{"compound": "CaCdC2O6", "space_group": "R-3, no. 148", "system": "on the lattice of CaMgC2O6", "method": "LDA", "computed direct gap Eg,dir [eV]": 4.919}
{"compound": "antifluorite Rb2Se", "space_group": "Fm-3m, no. 225", "method": "PBE+D3(BJ)+SOC", "computed direct gap Eg,dir [eV]": 2.047}
{"compound": "HfSiC2", "space_group": "P3m1, no. 156", "system": "-0.8% biaxial strain in the (0001) plane", "method": "HSE06@PBE", "computed direct gap Eg,dir [eV]": 1.917}
{"compound": "TiSiC2", "space_group": "R3m", "method": "rev-vdW-DF2", "computed direct gap Eg,dir [eV]": 1.352}